First-principles data

N_i in HZO (HfZrO4) (space group Pc) (spin-polarized, total moment 0 μB at charge state +5 and 1 μB at charge state +4, not the lowest-energy structure but a metastable one at charge state +4) was studied in DD-r²SCAN (remark: one charge is never the lowest (negative U); an unsure charge correction; the carrier changes its orbital on the way; one vibration describes it poorly; a lower structure may be missing; the host also self-traps holes; such barriers missed their lab check, and real ones can be far lower), where its classical capture barrier from the configuration-coordinate curves (hole capture at charge +4) equals 0.15 eV.
inward diffusion of F at the Mo(100) surface (the most weakly bound atom of an adsorbed layer of 10.1 F atoms/nm² (8 per cell), with the others left on the surface, from its most stable site on the surface to that up to 2.15 Å deep) was studied in r²SCAN+rVV10 + harmonic transition-state theory on rescaled rev-vdW-DF2 geometries and vibrations (remark: not checked against measurements; a lower route may have been missed; the saddle leads to a state with another adatom moved), where its log10 of the rate constant in s⁻¹ (200 °C) equals -34.6, its log10 of the rate constant in s⁻¹ (300 °C) equals -26.4 and its log10 of the rate constant in s⁻¹ (400 °C) equals -20.6.
Within r²SCAN+rVV10//rev-vdW-DF2, the reaction Ru(cymene)(tmm)* → Ru(cyclo[C(C(CH3)2)CHCHC(CH3)CHCH])(tmm)* + H* on Ru(0001) precovered with 5.0 O per nm² (1.59 nm² cell, cymene: p-cymene, tmm: trimethylenemethane) (remark: the same calculation in rev-vdW-DF2 missed its lab check on clean surfaces' barriers; any barrier to entering the layer is left out) is found to have an energy of the transition state relative to the gas-phase reactant of -1.37 eV.
the reactant complex of the gas-phase protolysis Al(CH3)2Cl + PH3 → Al(CH3)(PH2)Cl + CH4 (singlet) was studied in ωB97X-D3(BJ), where its entropy at 298 K and 1 bar relative to the separated reactants equals -142.0 J/(mol K) and its total Hirshfeld charge on the first reactant's atoms equals -0.29 e.
Ga on Sn's site next to Nb on Sn's site in rutile SnO2 (space group P42/mnm) (charge +1, spin 1/2, about Cs symmetry, nucleus: Sn with 6 O at 2.06 to 2.07 Å, 4.67 Å from the atom with the most spin) was studied in DD-PBE0 on HSE06 geometries, where its net spin on the atom (in its Voronoi cell) equals 0.000 electrons.
Within RPBE on r²SCAN geometries, potassium diffusion by exchange with a vacancy in dinickel silicide (Ni2Si) (space group Pnma) (at a Ni lattice site with a paired Ni vacancy, cell axes ordered b < a < c) (remark: not checked against measurements; the host rearranges differently round the pair and the lone vacancy; in the lowest pair an atom of Si has filled the Ni vacancy and left its own site empty) is found to have a solute-vacancy binding energy (positive if they attract) of 0.74 eV.
Within r2SCAN meta-GGA, the As_N-Fe_Ga associate in wurtzite gallium nitride (energetically preferred configuration in each charge state) (remark: not checked against measurements) is found to have a relaxation volume (charge -1, Fermi level at the valence band top) of 18.1 Å³, a relaxation volume (charge -1, Fermi level at the conduction band bottom) of 12.4 Å³, a slope of the formation energy with tensile biaxial strain in the (001) plane (charge -1, Fermi level at the valence band top) of -329 meV/%, a slope of the formation energy with tensile strain under uniaxial stress along [100] (charge -1, Fermi level at the valence band top, minimum over orientations) of -119 meV/% and a slope of the formation energy with tensile strain under uniaxial stress along [100] (charge -1, Fermi level at the valence band top, maximum over orientations) of -107 meV/%.
the reaction CH3OH* → CH2OH* + H* on Ir(211) precovered with 1.6 hfac per nm² (1.82 nm² cell, hfac: hexafluoroacetylacetonate) was studied in r²SCAN+rVV10//rev-vdW-DF2 (remark: the same calculation in rev-vdW-DF2 missed its lab check on clean surfaces' barriers), where its activation barrier from the adsorbed reactant equals 0.51 eV and its reverse activation barrier from the separately adsorbed products equals 1.11 eV.
the gas-phase ligand exchange Mo(CH2CHCH2)Cp(CO)2 + AlI3 → MoCpI(CO)2 + Al(CH2CHCH2)I2 was studied in PBE0-D3(BJ)//ωB97X-D3(BJ) (remark: not checked against measurements), where its transition-state enthalpy at 298 K (relative to the separated reactants, singlet path, step 1 of 2) equals 32.6 kJ/mol.
An O atom (bonded to 1 Ga and 2 Zn; 1.96 Å from the defect) at interstitial H (charge -1; as a hydroxyl; nearest metals Zn at 2.2 Å, Zn at 2.4 Å, Ga at 2.4 Å, Zn at 2.7 Å and Zn at 2.8 Å) in non-crystalline In–Ga–Zn oxide with [In]:[Ga]:[Zn] = 1:3:6 was studied in LAK on r²SCAN geometries (remark: such values missed their lab check; a learned potential made the glass; metals trap two of the electrons, and in HSE06 such forms are almost never as stable as charge +1; includes a lasting rearrangement of the glass), where its quadrupole coupling C_Q of ¹⁷O equals -3.40 MHz.
A Cl atom (bonded to S, and to Hf of the surface) of intact adsorbed SOCl2 on hydroxylated m-HfO2(-111) with terminal and bridging OH coverages of 2.3 and 2.3 nm⁻² (coverage 0.76 × 10¹⁴ cm⁻²) was studied in HSE06 ΔSCF on r²SCAN+rVV10 geometries (remark: its lab check passed, but had no case like this; partly dissociated, with a bond stretched by over 18%; at best metastable, as a reacted form is lower), where its core-level Cl 2p3/2 binding energy (from the vacuum level of the adsorbate-free surface, calibrated to one measured line) equals 203.40 eV.
Randomly placed As atoms on Cu sites in Cu (space group Fm-3m) (2.9 per 100 lattice sites) was studied in r²SCAN on PBEsol geometries, where its rough share of the projected density of states at the Fermi level (on Cu) equals 97 % and its rough share of the projected density of states at the Fermi level (on As) equals 3 %.
Within DFT-LDA, ZnO:Si with compensating cation vacancies, layered hexagonal with the layers fixed flat, cation-site fractions 4.17% Si and 4.17% vacant (relaxed lattice parameters and positions (zero stress), one Zn44Si2O48 SQS, no configurational averaging) (remark: not checked against measurements) is found to have an energy relative to the wurtzite phase of 104.5 meV per formula unit.
An O atom (bonded to 2 Ga and 1 Zn at 1.83 to 1.90 Å) in amorphous gallium-zinc oxide (1:1 Ga:Zn) (defect-free, melt-quenched sample 4) was studied in LAK on r²SCAN geometries (remark: such values missed their lab check; a learned potential made the glass), where its quadrupole coupling C_Q of ¹⁷O equals 4.68 MHz.
the gas-phase proton-transfer reaction WOF3I + HI → WOF2I2 + HF was studied in CCSD(T)//ωB97X-D3(BJ) (remark: the same calculation in ωB97M-V missed its lab check on activation energies; its basis overbinds saddles with such heavy atoms, so the barrier is probably too low), where its activation enthalpy at 298 K (from separated reactants, singlet path) equals 42.7 kJ/mol.
One triplet O2 molecule in amorphous Ga2O3 (at one cell's bottleneck, in a ring of 6 Ga and 6 O atoms, centred 1.56 Å from the nearest atom of the undisturbed glass, closest contact O to O 2.32 Å, at the transition state) was studied in r²SCAN+rVV10 (remark: a learned potential made the glass; bonds of the glass change; the search can miss sites where the gas takes an electron or reacts), where its Bader charge of the molecule equals -0.18 e, its share of the free molecule's spin that stays on it equals 0.91, its bond length in the molecule equals 1.243 Å, its largest displacement of an atom of the glass equals 1.08 Å and its strain energy of the glass equals 1.79 eV.
one Ge adatom on the H-saturated 4H-SiC(0001) surface, a single H on each topmost Si atom was studied in DFT (PBEsol) (remark: the same calculation in r2SCAN+rVV10 missed its lab check on barriers; the adatom is metastable, as it's lower once it enters or rearranges the surface; it may sink or react before it hops; it has partly or wholly broken a bond of the surface), where its hopping diffusion barrier in the easiest direction equals 0.940 eV.
The reaction B-O-H* + ZrCl4 → B-O-ZrCl3* + HCl (next cycle's ligand exchange; following O-H* + BCl3 → O-BCl2* + HCl and then O-BCl2* + H2O → O-BCl(OH)* + HCl and then O-BCl(OH)* + H2O → O-B(OH)2* + HCl; the grafted B is bonded to one O of the surface) on α-cristobalite SiO2(101) at a hydroxyl coverage of 4.9 nm⁻² (one OH per silanol Si) (cell area 1.63 nm²) was studied in transition-state theory on r²SCAN+rVV10 (remark: this method missed its lab check on barriers; the products lie above the transition state), where its log10 of the rate of crossing the barrier in s⁻¹ (from the gas at 1 Torr, per free site, 400 °C) equals 4.0, its log10 of the rate constant of crossing the barrier in s⁻¹ (from the adsorbed state, 100 °C) equals 4.4, its log10 of the rate constant of crossing the barrier in s⁻¹ (from the adsorbed state, 200 °C) equals 6.1, its log10 of the rate constant of crossing the barrier in s⁻¹ (from the adsorbed state, 300 °C) equals 7.2 and its log10 of the rate constant of crossing the barrier in s⁻¹ (from the adsorbed state, 400 °C) equals 8.0.
Within HISS, As_Zn in zincite (zinc oxide) (total magnetic moment 0 μB for q = +3 and 1 μB for q = +2) (remark: one charge is never the lowest (negative U); from an extrapolated curve; such values missed their lab check) is found to have a relaxation energy (charge +2, from the geometry of charge +3) of 1.51 eV and a Huang Rhys factor (charge +2, from the geometry of charge +3) of 39.
Within r2SCAN meta-GGA, an O atom (bonded to 3 Ga; 3.07 Å from the defect) at interstitial H (charge -1; as a hydroxyl; nearest metals Ga at 2.3 Å, Ga at 2.7 Å, Ga at 2.7 Å, Ga at 2.7 Å and In at 2.8 Å) in amorphous indium-gallium oxide (1:5 In:Ga) (remark: such values missed their lab check; a learned potential made the glass; metals trap two of the electrons, and in HSE06 such forms are almost never as stable as charge +1; includes a lasting rearrangement of the glass) is found to have a quadrupole coupling C_Q of ¹⁷O of 5.35 MHz and a field-gradient asymmetry η of 0.81.
interstitial Mo inside the layer of free-standing monolayer MoSi2N4 was studied in rev-vdW-DF2 (remark: such values missed their lab check), where its transition level above valence band (+2/+1) equals -0.43 eV, its transition level below conduction band (+2/+1) equals 2.20 eV and its transition level relative to the vacuum level (+2/+1) equals -6.01 eV.
The ligand transfer F* + TiCl4 → Cl* + TiFCl3, which hands Cl to a top Zr atom (originally bonded to 6 F; already with 2 Cl in place of as many F) on ZrF4 (β polymorph), (100) surface (1.54 nm² supercell) was studied in HSE06-D3(BJ)//r²SCAN+rVV10 (remark: r2SCAN+rVV10 missed its lab check on barriers; a higher saddle may lie on the way; other bonds change too; the barrier may be largely the molecule's release from another site; the saddle may be that of another motion), where its activation barrier (from the adsorbed state) equals 0.39 eV, its transition-state energy (relative to the separated reactants) equals -0.38 eV, its reverse barrier (from an intermediate) equals 0.63 eV and its overall barrier (largest rise from any state to a later one, desorption included) equals 1.15 eV.
Within PBEsol ΔSCF on r²SCAN+rVV10 geometries, a C atom (bonded to 3 H and In; C-In 2.19 Å) of intact adsorbed InMe3 on β-Si3N4(10-10) with 4.5 NH2 and 4.5 NH per nm² (coverage 0.76 per nm²) (remark: its lab check passed, but had no case like this) is found to have a core-level C 1s binding energy (from the vacuum level of the adsorbate-free surface, calibrated to one measured line) of 287.62 eV.
Within r²SCAN molecular dynamics, the recoil ejection of I from the surface of dimerized Si(100) (2×1) carrying 3.4 I atoms/nm² on former H sites of an adlayer of one H per dimer atom (outermost I atom with 1 I-Si bond to the surface, 4.355 eV recoil along the outward surface normal, 1.18 nm² cell, 0 K, single trajectory) is found to have a force pulling the I back (at 20.59 fs) of 1.86 eV/Å, a force pulling the I back (at 42.59 fs) of 2.00 eV/Å, a force pulling the I back (at 71.19 fs) of 1.84 eV/Å, a force pulling the I back (at 106.39 fs) of 1.34 eV/Å and a force pulling the I back (at 152.59 fs) of 0.43 eV/Å.
oxidation of SiH2(SiH3)-H at its Si-H bond by H2O2 with added NH3 in aqueous solution (cluster model of Si) (multi-step oxidation pathway, 3 extra explicit waters, 1 mol L⁻¹ pre-associated etchant) was studied in ωB97M-V/SMD//B3LYP-D4 (remark: this method missed its lab check; the change with temperature is unreliable), where its Gibbs energy barrier at 80 °C (largest rise from the reactants or any minimum reached first) equals 122.3 kJ/mol and its log10 of the Eyring rate per bond in s⁻¹ (80 °C, 1 mol/L of preassociated etchant) equals -5.2.
the formation of [CeF3(OH)(H2O)2]⁻ from aqueous [CeF3(H2O)4] with release of H2O and H⁺ was studied in r²SCAN-D4/SMD//B3LYP-D4 with no outer waters and a literature proton hydration energy (remark: the same calculation in ωB97M-V/SMD missed its lab check; the method's mean absolute error on like measurements is 4.0 log units; Ce's f orbital was held fixed, which can move it by several kJ/mol), where its pKa at 25 °C equals 14.2.
Within r²SCAN+rVV10, a slab model of the orthorhombic Pca21 ZrO2 (111) surface (free-standing, 6 cation layers) (P along c, +P face capped with 1 OH⁻ and −P face with 1 H⁺, 1 Sr substituting Zr plus 1 O vacancy per 46 Å² cell, dopants in the top cation layer of the +P face) (remark: not checked against measurements; includes a lasting rearrangement of the host; sensitive to the arrangement of H; the k-mesh can miss a band edge) is found to have an ionisation energy (polarization's positive face) of 5.91 eV, an ionisation energy (polarization's negative face) of 6.30 eV, an electron affinity (polarization's positive face) of 1.62 eV, an electron affinity (polarization's negative face) of 2.01 eV and a theoretical band gap (counting any surface states) of 4.29 eV.
An O atom (bonded to 2 In and 1 Ga; 3.61 Å from the defect) at an O vacancy (charge 0; the missing O was bonded to 2 In and 2 Ga; nearest metals In at 1.8 Å, Ga at 1.8 Å, In at 2.1 Å, Ga at 2.3 Å and Ga at 3.7 Å) in amorphous In-Ga oxide (In:Ga = 2:1) was studied in r2SCAN meta-GGA (remark: such values missed their lab check; a learned potential made the glass), where its quadrupole coupling C_Q of ¹⁷O equals 4.73 MHz and its field-gradient asymmetry η equals 0.57.
The Ca_Al-Zr_Al associate in α-aluminum oxide (charge -1, spin 1/2, about C3 symmetry, nucleus: Ca with 6 O at 2.09 to 2.29 Å, part of the defect, 2.84 Å from the atom with the most spin) was studied in r²SCAN on HSE06 geometries (remark: the isotropic part lacks core polarization), where its isotropic ⁴³Ca hyperfine coupling a equals -3.00 MHz and its axial ⁴³Ca hyperfine coupling b (A∥ = a + 2b) equals -0.72 MHz.
The ligand transfer F* + Si(CH3)4 → CH3* + SiF(CH3)3, which hands CH3 to a top Y atom (originally bonded to 3 O and 3 F) on fluorinated Y2O3(111) surface of the bixbyite phase at a F coverage of 3.1 nm⁻² (1.94 nm² supercell) was studied in r²SCAN+rVV10 (remark: not checked against measurements; the reagent may bind far more strongly at the surface's O), where its adsorption energy before reaction (negative if bound) equals -0.49 eV.
The Be_Al-Ge_Al associate in wurtzite aluminum nitride (charge +1, spin 1/2, about C1 symmetry, nucleus: N with 3 Al at 1.88 to 1.89 Å, with the most spin) was studied in PBEsol on HSE06 geometries, where its isotropic ¹⁴N hyperfine coupling a equals 15.2 MHz, its axial ¹⁴N hyperfine coupling b (A∥ = a + 2b) equals 27.5 MHz, its quadrupole coupling eQVzz/h of ¹⁴N equals 4.48 MHz and its net spin on the atom (in its Voronoi cell) equals 0.599 electrons.
Within PBEsol ΔSCF on HSE06 geometries, a Ga atom (bonded to 3 N at 1.92 to 1.93 Å; 2.0 Å from the defect's centre; 5.9 Å into the GaN from the interface at the Ga face (0001) of GaN) at an N vacancy (charge +1; 6.0 Å into the GaN from the interface at the N face (000-1) of GaN) in a stack of Si3N4/GaN (polar faces) (remark: atoms' shifts narrowly missed their lab check; one small model of the interface) is found to have a core-level Ga 2p binding-energy shift (relative to the same atom without the defect) of 0.52 eV, an initial-state part of the Ga 2p shift (relative to the same atom without the defect) of 0.93 eV and a final-state (screening) part of the Ga 2p shift (relative to the same atom without the defect) of -0.41 eV.